DFT results

Compound & Space group & Case & Functional & Remark & Result \\
\hline
Co$_5$Cu(11$\bar{2}$0) slab & P$\bar{6}$m2 & 4.9 Å slab & HISS & doubtful: the run may have ended in a false, metastable or unconverged electronic or spin state & density of states within about 0.2 eV of the Fermi energy 0.256 states/eV per atom; spin polarization near the Fermi level 12.64 %; maximum local spin moment 2.029 μ_B \\
Cu$_2$PSe$_4$ & I$\bar{4}$2m & - & r2SCAN & - & density of states within about 0.2 eV of the Fermi energy 0.843 states/eV per atom \\